Calculated properties

HSE06+D3(BJ) gives the point defect Se$_{\mathrm{S}}$ (site 3 of 5) in ordered Zr$_{0.2}$Ti$_{0.8}$S$_2$ (P$\bar{3}$m1) (1 in 30) a calculated widest DOS gap near the Fermi level E$_F$ of 0.492 eV and a calculated gap between the highest occupied and lowest unoccupied levels of 0.492 eV.